[r²SCAN+SOC] Mg5PdZn2 (Fmmm), neutral Pd vacancy defect, 32-site supercell: electronic DOS in a window of about ±0.4 eV centered on the Fermi energy = 0.302 states/eV per atom
[DFT (PBEsol)] RuNiCu8Al2 (P3m1): electronic DOS in a window of about ±0.4 eV centered on the Fermi energy = 0.563 states/eV per atom